formula & symmetry & system & functional & result \\
\hline
W$_{2}$IrPtNi$_{2}$ & P4mm & fixed W$_{2}$CoPtNi$_{2}$ cell & r2SCAN & single-crystal elastic constant C44 174.3 GPa; ν$_{H}$ 0.332; longitudinal sound velocity v$_{l}$ (polycrystalline) 5.301 km s⁻¹; speed of sound (shear waves, polycrystal) 2.658 km s⁻¹; elastic Debye temperature θ$_{D}$ 376.1 K \\
BePbSn$_{2}$As$_{4}$ & I$\bar{4}$ & - & PET-MAD-S 1.6 (machine-learned potential) & single-crystal elastic constant C44 0.56 GPa; ν$_{H}$ 0.461 \\
MoZrTi$_{2}$O$_{8}$ & P422 & - & CHGNet 0.3.0 (machine-learned potential) & single-crystal elastic constant C44 16.90 GPa; ν$_{H}$ 0.421; longitudinal sound velocity v$_{l}$ (polycrystalline) 7.367 km s⁻¹; speed of sound (shear waves, polycrystal) 2.717 km s⁻¹; elastic Debye temperature θ$_{D}$ 417.1 K \\
Y$_{2}$Ag$_{5}$Si$_{2}$ & P4/mmm & - & SevenNet-l3i5 (machine-learned potential) & single-crystal elastic constant C44 21.06 GPa; ν$_{H}$ 0.373; longitudinal sound velocity v$_{l}$ (polycrystalline) 3.958 km s⁻¹; speed of sound (shear waves, polycrystal) 1.779 km s⁻¹; elastic Debye temperature θ$_{D}$ 221.1 K \\
Fe2Co4Pd & R3m & - & MACE-MPA-0 (machine-learned potential) & single-crystal elastic constant C44 48.44 GPa; ν$_{H}$ 0.346; longitudinal sound velocity v$_{l}$ (polycrystalline) 5.294 km s⁻¹; speed of sound (shear waves, polycrystal) 2.566 km s⁻¹; elastic Debye temperature θ$_{D}$ 373.6 K \\
Ru$_{3}$Ir$_{2}$Ni$_{2}$ & R$\bar{3}$m & - & MACE-MPA-0 (machine-learned potential) & single-crystal elastic constant C44 127.7 GPa; ν$_{H}$ 0.273; longitudinal sound velocity v$_{l}$ (polycrystalline) 5.820 km s⁻¹; speed of sound (shear waves, polycrystal) 3.255 km s⁻¹; elastic Debye temperature θ$_{D}$ 454.1 K \\
CoPd7 & Fm-3m & on the lattice of CoFe7 & HSE06 & single-crystal elastic constant C44 154.3 GPa; largest local spin magnetic moment μ$_{spin}$ 2.473 μ_B; ν$_{H}$ 0.364; longitudinal sound velocity v$_{l}$ (polycrystalline) 6.238 km s⁻¹; speed of sound (shear waves, polycrystal) 2.883 km s⁻¹; elastic Debye temperature θ$_{D}$ 415.2 K \\
RbKZnSe & F-43m & - & HSE06 & single-crystal elastic constant C44 10.14 GPa; ν$_{H}$ 0.267; longitudinal sound velocity v$_{l}$ (polycrystalline) 2.869 km s⁻¹; speed of sound (shear waves, polycrystal) 1.618 km s⁻¹; elastic Debye temperature θ$_{D}$ 166.1 K \\
CaCdZnSi2 & I-4m2 & - & MACE-MPA-0 (machine-learned potential) & single-crystal elastic constant C44 16.50 GPa; ν$_{H}$ 0.329; longitudinal sound velocity v$_{l}$ (polycrystalline) 4.354 km s⁻¹; speed of sound (shear waves, polycrystal) 2.200 km s⁻¹; elastic Debye temperature θ$_{D}$ 270.3 K \\
BaCdNH & P6$_{3}$mc & - & PET-MAD-S 1.6 (machine-learned potential) & single-crystal elastic constant C44 32.39 GPa; ν$_{H}$ 0.262; longitudinal sound velocity v$_{l}$ (polycrystalline) 3.950 km s⁻¹; speed of sound (shear waves, polycrystal) 2.243 km s⁻¹; elastic Debye temperature θ$_{D}$ 279.3 K \\
K$_{2}$MgBr$_{2}$Cl$_{2}$ & I4/mmm & - & PET-MAD-S 1.6 (machine-learned potential) & single-crystal elastic constant C44 8.80 GPa; ν$_{H}$ 0.269; longitudinal sound velocity v$_{l}$ (polycrystalline) 3.843 km s⁻¹; speed of sound (shear waves, polycrystal) 2.160 km s⁻¹; elastic Debye temperature θ$_{D}$ 233.0 K \\
Bi$_{8}$Te$_{3}$ & R$\bar{3}$m & - & GFN1-xTB (tight binding) & single-crystal elastic constant C44 66.29 GPa; ν$_{H}$ 0.311; longitudinal sound velocity v$_{l}$ (polycrystalline) 3.372 km s⁻¹; speed of sound (shear waves, polycrystal) 1.765 km s⁻¹; elastic Debye temperature θ$_{D}$ 184.4 K \\